According to r²SCAN, TiTaAuN in P63mc has a bulk modulus of 217 GPa. At the r2SCAN+rVV10 level, HgTe<sub>2</sub> in P3<sub>2</sub>21, No. 154 shows a bulk modulus of 21 GPa. At the r²SCAN level, WIn<sub>2</sub>Ba<sub>3</sub>O<sub>9</sub> in P-3m1, No. 164 shows a bulk modulus of 142 GPa. At the r²SCAN level, MnW<sub>5</sub>C<sub>6</sub> in P-62m, No. 189 shows a bulk modulus of 362 GPa. At the r²SCAN level, Gd4Cu2O in I4/mmm shows a bulk modulus of 73 GPa. According to r²SCAN, Ti<sub>7</sub>Sc<sub>8</sub>N<sub>14</sub> in C2/m, No. 12 has a bulk modulus of 226 GPa. At the r2SCAN+U+rVV10 level, columbite-type NiV2O6 in Pbcn shows a bulk modulus of 177 GPa. At the r²SCAN level, ThRu3 in Cmcm shows a bulk modulus of 152 GPa. At the r2SCAN+rVV10 level, GaCsO<sub>2</sub> in I-42d, No. 122 shows a bulk modulus of 77 GPa. According to r2SCAN+rVV10, Al<sub>3</sub>AgP<sub>2</sub>Te<sub>2</sub> in P-4m2, No. 115 has a bulk modulus of 67 GPa. According to r2SCAN+rVV10, Ba3RuO6 in P21/c has a bulk modulus of 100 GPa. At the r²SCAN level, Ru<sub>6</sub>NbTa in Fm-3m, No. 225 shows a bulk modulus of 294 GPa. According to r²SCAN, NbSbO<sub>4</sub> in Pnna, No. 52 has a bulk modulus of 86 GPa. At the r²SCAN level, Sc<sub>4</sub>LaS<sub>6</sub> in Cmcm, No. 63 shows a bulk modulus of 87 GPa. According to r²SCAN, Fe5Ni4 in I4/mmm has a bulk modulus of 192 GPa. According to r2SCAN+rVV10, TcCd<sub>7</sub>Ag<sub>16</sub>Si<sub>8</sub>Te<sub>8</sub>Se<sub>24</sub> in Cm, No. 8 has a bulk modulus of 43 GPa. According to r²SCAN, V<sub>2</sub>Zr<sub>2</sub>CrO<sub>12</sub> in Pbcn, No. 60 has a bulk modulus of 41 GPa. According to r2SCAN+U, FeNiAs<sub>4</sub>O<sub>8</sub> in P-4b2, No. 117 has a bulk modulus of 67 GPa. At the r²SCAN level, VTaO<sub>5</sub> in Pnma, No. 62 shows a bulk modulus of 124 GPa. At the GGA-PBEsol level, AlKSi<sub>3</sub>O<sub>8</sub> in P-1, No. 2 shows a bulk modulus of 58 GPa. Experimentally, AlKSi3O8 (P-1) has a bulk modulus of 55 GPa (microcline, ultrasonic). At the r2SCAN+rVV10 level, Ca<sub>4</sub>GeSi in Pmc2<sub>1</sub>, No. 26 shows a bulk modulus of 39 GPa. According to r²SCAN, PbIr2O6 in P-31m has a bulk modulus of 95 GPa. At the r²SCAN level, Hf<sub>2</sub>ScN in C222<sub>1</sub>, No. 20 shows a bulk modulus of 131 GPa. According to r²SCAN, Zr<sub>9</sub>Hf<sub>3</sub>O<sub>23</sub> in P1, No. 1 has a bulk modulus of 167 GPa. At the r²SCAN level, Sc2AlN in C2/c shows a bulk modulus of 110 GPa. At the GGA-PBEsol level, Mo<sub>5</sub>Ti<sub>11</sub>N<sub>15</sub> in P4mm, No. 99 shows a bulk modulus of 314 GPa. According to r²SCAN, SnZrAg<sub>4</sub>S<sub>6</sub> in P3, No. 143 has a bulk modulus of 70 GPa. At the GGA-PBEsol level, Pt<sub>3</sub>CaP in P4/nmm, No. 129 shows a bulk modulus of 161 GPa. According to r2SCAN+U, Fe<sub>4</sub>NiCu<sub>2</sub>LaO<sub>12</sub> in Immm, No. 71 has a bulk modulus of 205 GPa. According to r²SCAN, GaNb<sub>6</sub>C<sub>4</sub> in Cmcm, No. 63 has a bulk modulus of 239 GPa. According to r2SCAN+U+rVV10, WTiO<sub>5</sub> in P4/n, No. 85 has a bulk modulus of 44 GPa. At the GGA-PBEsol level, LaRuOsSi2 in I-4m2 shows a bulk modulus of 144 GPa.